According to HSE06 hybrid DFT, BiTeO3I in P21/c, #14 has a net spin moment of 0.00 μ_B/atom. According to r2SCAN+rVV10, HfY2CaSe6 in Pmn21, #31 has a surface V_Se formation energy of 2.92 eV. According to r2SCAN meta-GGA, Pd29Se4 in P-42m, #111 has an area-averaged γ of the equilibrium crystal shape (ECS) of 0.79 J m⁻², a Wulff area ratio A_{hkl}/A_total for the dominant form of 53 %, an equilibrium morphology flatness of 2.96, a degree of elongation of the equilibrium particle shape of 1, a sphericity of the Wulff shape of 0.77 and a 5 nm particle formation energy of 0.052 eV atom⁻¹. At the r2SCAN+rVV10 level, Li6MgTe4 in Fd-3m shows a ΔEf of -1.06 eV atom⁻¹. At the r2SCAN meta-GGA level, Ca6NaCsSi2As2 in P2/m, #10 shows a ΔEf of -0.76 eV atom⁻¹. At the r2SCAN meta-GGA level, PtIrTi2Ge2 in P-4m2, #115 shows a ΔEf of -0.86 eV atom⁻¹. At the r2SCAN meta-GGA level, OsRu3GeSi3 in P21, #4 shows a modulus of elasticity in shear of 103 GPa and an elastic modulus of 267 GPa. At the r2SCAN meta-GGA level, Co9Ga8Sn2 in P4/mmm shows a ΔEf of -0.11 eV atom⁻¹. According to r2SCAN meta-GGA, Ni9Ra2B6 in R-3c, #167 has a modulus of elasticity in shear of 59 GPa and an elastic modulus of 157 GPa. According to r2SCAN+rVV10, TaSr3F11 in Cmcm, #63 has a ΔEf of -4.04 eV atom⁻¹. According to r2SCAN meta-GGA, a neutral Ca vacancy in Ca5Si2Sb in I4/mcm (Ca-rich) has a ΔEf of 1.43 eV. At the r2SCAN+U+rVV10 level, MoWO6 in P-1, #2 shows a compression modulus of 50 GPa. According to r2SCAN meta-GGA, the (010) facet of WTaAlMgN4 in Pmn21, #31 has a surface energy σ of 2.48 J m⁻². At the r2SCAN meta-GGA level, Ca12Te4O25 in P1, #1 shows a volume of 14.0 Å³ per atom. According to r2SCAN meta-GGA, AgLaOTe in P4/nmm, #129 has a theoretical density of 7.23 g/cm³, an energy relative to competing phases of -9 meV/atom and an atomization energy per atom of 5.09 eV atom⁻¹. According to r2SCAN meta-GGA, AlMgLiS3 in Cc, #9 has a ΔEf of -1.52 eV atom⁻¹. According to r2SCAN meta-GGA, Ba3MnTa2O9 (barium manganese tantalate) in P-3m1, #164 has a net spin moment of 0.00 μ_B/atom. At the the study of a defect (r2SCAN+rVV10, against HSE06's band edges) level, the point defect H_i in Al4Sb3As in Pmn21, #31 shows a defect formation energy at mid-gap under the most favorable growth conditions of 1.48 eV. According to r2SCAN meta-GGA, CaAl2Te3S in R3m has a ΔEf of -1.08 eV atom⁻¹. According to r2SCAN meta-GGA, Ni9Si in Cmmm, #65 has a theoretical density of 8.80 g/cm³, an energy relative to competing phases of 22 meV/atom, an atomization energy per atom of 4.81 eV atom⁻¹ and a density of states at the Fermi energy of 1.01 per eV per atom. At the r2SCAN meta-GGA level, Hf4AgC2S4 in P2/m, #10 shows a volume of 17.5 Å³ per atom. According to r2SCAN meta-GGA, indium orthovanadate-V has a ΔEf of -2.22 eV atom⁻¹. According to r2SCAN meta-GGA, ErP5O14 (erbium ultraphosphate) in Pnma, #62 (remark: 4f moments left out) has a net spin moment of 0.00 μ_B/atom. According to RPBE, the (001) surface of Re2Au7Al2Si2 in I4/mmm (slab: large) has a ΔE_ads(COOH) at the RPBE level of -0.13 eV, a ΔE_ads(HCOO) at the RPBE level of -0.30 eV and a difference in adsorption energies ΔΔE_ads(COOH − HCOO) at the RPBE level of 0.17 eV.